Relaxed structures from a DFT study of these cases, among others:
- a bilayer of HfSSe (S-Hf-Se from the bottom) on HfSe2 in AbC AbC stacking; sites lettered from the bottom, anions in capitals, strained to a common lattice
- a bilayer of HfSSe (S-Hf-Se from the bottom) on HfSe2 in AbC BcA stacking; sites lettered from the bottom, anions in capitals, strained to a common lattice
- a bilayer of HfSSe (S-Hf-Se from the bottom) on HfSe2 midway between AbC AbC and AbC BcA stacking; sites lettered from the bottom, anions in capitals, strained to a common lattice
- a bilayer of HfSSe (S-Hf-Se from the bottom) on HfSe2 in AbC CaB stacking; sites lettered from the bottom, anions in capitals, strained to a common lattice
- a bilayer of HfSSe (S-Hf-Se from the bottom) on HfSe2 sliding from AbC AbC to AbC BcA stacking; sites lettered from the bottom, anions in capitals, strained to a common lattice
- a bilayer of HfSSe (S-Hf-Se from the bottom) on HfSe2 with its upper layer shifted 1/6 of the cell's long diagonal from AbC CaB stacking; sites lettered from the bottom, anions in capitals, strained to a common lattice
- a bilayer of HfSSe (S-Hf-Se from the bottom) on HfSe2 with its upper layer shifted 5/12 of the cell's long diagonal from AbC CaB stacking; sites lettered from the bottom, anions in capitals, strained to a common lattice
- a bilayer of HfSSe (S-Hf-Se from the bottom) on HfSe2 with its upper layer shifted 7/12 of the cell's long diagonal from AbC CaB stacking; sites lettered from the bottom, anions in capitals, strained to a common lattice

They can include metastable forms, forms that only their symmetry keeps from distorting, and reference structures, such as a clean host or a free molecule. Many lattices were held, and may come from another functional.

A free-standing sheet (2 Hf, 1 S and 3 Se atoms), relaxed in r2SCAN+rVV10:
6
Lattice="3.2185 -1.8582 0 3.2185 1.8582 0 0 0 24" pbc="T T F"
Se 0 0 7.112
Hf 2.146 0 8.685
Se 4.291 0 10.257
S 4.291 0 13.92
Hf 0 0 15.292
Se 2.146 0 16.887

A free-standing sheet (2 Hf, 1 S and 3 Se atoms), relaxed in r2SCAN+rVV10 with the layers' lateral shift held:
6
Lattice="3.2185 -1.8582 0 3.2185 1.8582 0 0 0 24" pbc="T T F"
Se 0.001 0 7.229
Hf 2.148 0 8.802
Se 4.288 0 10.374
S 5.368 0 13.803
Hf 1.071 0 15.175
Se 3.217 0 16.77

A free-standing sheet (2 Hf, 1 S and 3 Se atoms), relaxed in r2SCAN+rVV10:
6
Lattice="3.2185 -1.8582 0 3.2185 1.8582 0 0 0 24" pbc="T T F"
Se 0 0 7.403
Hf 2.146 0 8.976
Se 4.291 0 10.548
S 0 0 13.628
Hf 2.146 0 15.002
Se 4.291 0 16.596

A free-standing sheet (2 Hf, 1 S and 3 Se atoms), relaxed in r2SCAN+rVV10 with the layers' lateral shift held:
6
Lattice="3.2185 -1.8582 0 3.2185 1.8582 0 0 0 24" pbc="T T F"
Se 6.436 0 7.369
Hf 2.145 0 8.942
Se 4.294 0 10.514
S 0.535 0 13.663
Hf 2.682 0 15.036
Se 4.829 0 16.631

A free-standing sheet (2 Hf, 1 S and 3 Se atoms), relaxed in r2SCAN+rVV10 with the layers' lateral shift held:
6
Lattice="3.2185 -1.8582 0 3.2185 1.8582 0 0 0 24" pbc="T T F"
Se -0.001 0 7.329
Hf 2.145 0 8.902
Se 4.292 0 10.474
S 1.072 0 13.703
Hf 3.218 0 15.076
Se 5.365 0 16.67

A free-standing sheet (2 Hf, 1 S and 3 Se atoms), relaxed in r2SCAN+rVV10 with the layers' lateral shift held:
6
Lattice="3.2185 -1.8582 0 3.2185 1.8582 0 0 0 24" pbc="T T F"
Se 0 0 7.323
Hf 2.146 0 8.896
Se 4.291 0 10.468
S 1.61 0 13.709
Hf 3.754 0 15.081
Se 5.901 0 16.676

A free-standing sheet (2 Hf, 1 S and 3 Se atoms), relaxed in r2SCAN+rVV10:
6
Lattice="3.2185 -1.8582 0 3.2185 1.8582 0 0 0 24" pbc="T T F"
Se 0 0 7.34
Hf 2.146 0 8.912
Se 4.291 0 10.484
S 2.146 0 13.693
Hf 4.291 0 15.065
Se 0 0 16.66

A free-standing sheet (2 Hf, 1 S and 3 Se atoms), relaxed in r2SCAN+rVV10 with the layers' lateral shift held:
6
Lattice="3.2185 -1.8582 0 3.2185 1.8582 0 0 0 24" pbc="T T F"
Se 6.436 0 7.217
Hf 2.144 0 8.79
Se 4.294 0 10.362
S 3.215 0 13.815
Hf 5.367 0 15.187
Se 1.073 0 16.782

A free-standing sheet (2 Hf, 1 S and 3 Se atoms), relaxed in rev-vdW-DF2:
6
Lattice="3.2071 -1.8516 0 3.2071 1.8516 0 0 0 24" pbc="T T F"
Se 0 0 7.119
Hf 2.138 0 8.715
Se 4.276 0 10.31
S 4.276 0 13.873
Hf 0 0 15.259
Se 2.138 0 16.88

A free-standing sheet (2 Hf, 1 S and 3 Se atoms), relaxed in rev-vdW-DF2 with the layers' lateral shift held:
6
Lattice="3.2071 -1.8516 0 3.2071 1.8516 0 0 0 24" pbc="T T F"
Se 0.001 0 7.236
Hf 2.141 0 8.832
Se 4.272 0 10.427
S 5.349 0 13.756
Hf 1.067 0 15.143
Se 3.206 0 16.764

A free-standing sheet (2 Hf, 1 S and 3 Se atoms), relaxed in rev-vdW-DF2:
6
Lattice="3.2071 -1.8516 0 3.2071 1.8516 0 0 0 24" pbc="T T F"
Se 0 0 7.405
Hf 2.138 0 9.001
Se 4.276 0 10.597
S 0 0 13.585
Hf 2.138 0 14.974
Se 4.276 0 16.595

A free-standing sheet (2 Hf, 1 S and 3 Se atoms), relaxed in rev-vdW-DF2 with the layers' lateral shift held:
6
Lattice="3.2071 -1.8516 0 3.2071 1.8516 0 0 0 24" pbc="T T F"
Se 6.413 0 7.367
Hf 2.137 0 8.964
Se 4.279 0 10.559
S 0.533 0 13.623
Hf 2.673 0 15.011
Se 4.813 0 16.632

A free-standing sheet (2 Hf, 1 S and 3 Se atoms), relaxed in rev-vdW-DF2 with the layers' lateral shift held:
6
Lattice="3.2071 -1.8516 0 3.2071 1.8516 0 0 0 24" pbc="T T F"
Se 6.414 0 7.324
Hf 2.138 0 8.92
Se 4.278 0 10.516
S 1.068 0 13.667
Hf 3.206 0 15.054
Se 5.347 0 16.675

A free-standing sheet (2 Hf, 1 S and 3 Se atoms), relaxed in rev-vdW-DF2 with the layers' lateral shift held:
6
Lattice="3.2071 -1.8516 0 3.2071 1.8516 0 0 0 24" pbc="T T F"
Se 0 0 7.317
Hf 2.138 0 8.913
Se 4.276 0 10.509
S 1.604 0 13.675
Hf 3.741 0 15.062
Se 5.88 0 16.682

A free-standing sheet (2 Hf, 1 S and 3 Se atoms), relaxed in rev-vdW-DF2:
6
Lattice="3.2071 -1.8516 0 3.2071 1.8516 0 0 0 24" pbc="T T F"
Se 0 0 7.331
Hf 2.138 0 8.926
Se 4.276 0 10.523
S 2.138 0 13.661
Hf 4.276 0 15.048
Se 0 0 16.669

A free-standing sheet (2 Hf, 1 S and 3 Se atoms), relaxed in rev-vdW-DF2 with the layers' lateral shift held:
6
Lattice="3.2071 -1.8516 0 3.2071 1.8516 0 0 0 24" pbc="T T F"
Se 6.413 0 7.217
Hf 2.136 0 8.813
Se 4.279 0 10.408
S 3.204 0 13.775
Hf 5.348 0 15.161
Se 1.069 0 16.782

A free-standing sheet (2 Hf, 1 S and 3 Se atoms), relaxed in optB86b-vdW:
6
Lattice="3.2025 -1.8489 0 3.2025 1.8489 0 0 0 24" pbc="T T F"
Se 0 0 7.114
Hf 2.135 0 8.712
Se 4.27 0 10.309
S 4.27 0 13.874
Hf 0 0 15.263
Se 2.135 0 16.885

A free-standing sheet (2 Hf, 1 S and 3 Se atoms), relaxed in optB86b-vdW with the layers' lateral shift held:
6
Lattice="3.2025 -1.8489 0 3.2025 1.8489 0 0 0 24" pbc="T T F"
Se 0.002 0 7.229
Hf 2.137 0 8.827
Se 4.266 0 10.424
S 5.341 0 13.758
Hf 1.065 0 15.148
Se 3.201 0 16.77

A free-standing sheet (2 Hf, 1 S and 3 Se atoms), relaxed in optB86b-vdW:
6
Lattice="3.2025 -1.8489 0 3.2025 1.8489 0 0 0 24" pbc="T T F"
Se 0 0 7.397
Hf 2.135 0 8.995
Se 4.27 0 10.593
S 0 0 13.589
Hf 2.135 0 14.981
Se 4.27 0 16.603

A free-standing sheet (2 Hf, 1 S and 3 Se atoms), relaxed in optB86b-vdW with the layers' lateral shift held:
6
Lattice="3.2025 -1.8489 0 3.2025 1.8489 0 0 0 24" pbc="T T F"
Se 6.403 0 7.36
Hf 2.134 0 8.958
Se 4.272 0 10.556
S 0.532 0 13.626
Hf 2.669 0 15.017
Se 4.806 0 16.64

A free-standing sheet (2 Hf, 1 S and 3 Se atoms), relaxed in optB86b-vdW with the layers' lateral shift held:
6
Lattice="3.2025 -1.8489 0 3.2025 1.8489 0 0 0 24" pbc="T T F"
Se 6.404 0 7.317
Hf 2.134 0 8.915
Se 4.271 0 10.513
S 1.067 0 13.67
Hf 3.202 0 15.06
Se 5.339 0 16.683

A free-standing sheet (2 Hf, 1 S and 3 Se atoms), relaxed in optB86b-vdW with the layers' lateral shift held:
6
Lattice="3.2025 -1.8489 0 3.2025 1.8489 0 0 0 24" pbc="T T F"
Se 0 0 7.31
Hf 2.135 0 8.908
Se 4.27 0 10.506
S 1.602 0 13.677
Hf 3.735 0 15.067
Se 5.872 0 16.69

A free-standing sheet (2 Hf, 1 S and 3 Se atoms), relaxed in optB86b-vdW:
6
Lattice="3.2025 -1.8489 0 3.2025 1.8489 0 0 0 24" pbc="T T F"
Se 0 0 7.322
Hf 2.135 0 8.92
Se 4.27 0 10.518
S 2.135 0 13.665
Hf 4.27 0 15.055
Se 0 0 16.677

A free-standing sheet (2 Hf, 1 S and 3 Se atoms), relaxed in optB86b-vdW with the layers' lateral shift held:
6
Lattice="3.2025 -1.8489 0 3.2025 1.8489 0 0 0 24" pbc="T T F"
Se 6.404 0 7.211
Hf 2.133 0 8.809
Se 4.273 0 10.407
S 3.199 0 13.776
Hf 5.34 0 15.165
Se 1.068 0 16.788

A free-standing sheet (2 Hf, 1 S and 3 Se atoms), relaxed in LDA:
6
Lattice="3.157 -1.8227 0 3.157 1.8227 0 0 0 24" pbc="T T F"
Se 0 0 7.208
Hf 2.105 0 8.788
Se 4.209 0 10.367
S 4.209 0 13.81
Hf 0 0 15.186
Se 2.105 0 16.792

A free-standing sheet (2 Hf, 1 S and 3 Se atoms), relaxed in LDA with the layers' lateral shift held:
6
Lattice="3.157 -1.8227 0 3.157 1.8227 0 0 0 24" pbc="T T F"
Se 0.001 0 7.328
Hf 2.106 0 8.908
Se 4.207 0 10.488
S 5.264 0 13.689
Hf 1.051 0 15.066
Se 3.156 0 16.672

A free-standing sheet (2 Hf, 1 S and 3 Se atoms), relaxed in LDA:
6
Lattice="3.157 -1.8227 0 3.157 1.8227 0 0 0 24" pbc="T T F"
Se 0 0 7.506
Hf 2.105 0 9.085
Se 4.209 0 10.668
S 0 0 13.508
Hf 2.105 0 14.889
Se 4.209 0 16.494

A free-standing sheet (2 Hf, 1 S and 3 Se atoms), relaxed in LDA with the layers' lateral shift held:
6
Lattice="3.157 -1.8227 0 3.157 1.8227 0 0 0 24" pbc="T T F"
Se 6.313 0 7.467
Hf 2.104 0 9.047
Se 4.211 0 10.628
S 0.525 0 13.548
Hf 2.63 0 14.928
Se 4.738 0 16.533

A free-standing sheet (2 Hf, 1 S and 3 Se atoms), relaxed in LDA with the layers' lateral shift held:
6
Lattice="3.157 -1.8227 0 3.157 1.8227 0 0 0 24" pbc="T T F"
Se -0.001 0 7.416
Hf 2.104 0 8.996
Se 4.211 0 10.577
S 1.052 0 13.6
Hf 3.156 0 14.978
Se 5.263 0 16.584

A free-standing sheet (2 Hf, 1 S and 3 Se atoms), relaxed in LDA with the layers' lateral shift held:
6
Lattice="3.157 -1.8227 0 3.157 1.8227 0 0 0 24" pbc="T T F"
Se 0 0 7.402
Hf 2.104 0 8.981
Se 4.21 0 10.563
S 1.579 0 13.614
Hf 3.682 0 14.992
Se 5.789 0 16.598

A free-standing sheet (2 Hf, 1 S and 3 Se atoms), relaxed in LDA:
6
Lattice="3.157 -1.8227 0 3.157 1.8227 0 0 0 24" pbc="T T F"
Se 0 0 7.411
Hf 2.105 0 8.989
Se 4.209 0 10.572
S 2.105 0 13.606
Hf 4.209 0 14.984
Se 0 0 16.589

A free-standing sheet (2 Hf, 1 S and 3 Se atoms), relaxed in LDA with the layers' lateral shift held:
6
Lattice="3.157 -1.8227 0 3.157 1.8227 0 0 0 24" pbc="T T F"
Se -0.001 0 7.303
Hf 2.104 0 8.883
Se 4.21 0 10.463
S 3.155 0 13.714
Hf 5.264 0 15.091
Se 1.052 0 16.696

A free-standing sheet (2 Hf, 1 S and 3 Se atoms), relaxed in r2SCAN+rVV10 with the layers' lateral shift held:
6
Lattice="3.2185 -1.8582 0 3.2185 1.8582 0 0 0 24" pbc="T T F"
Se 3.218 1.856 7.282
Hf 2.145 -0.001 8.855
Se 4.292 0.004 10.427
S 1.073 0.461 13.75
Hf 3.218 0.466 15.123
Se 5.365 0.467 16.718
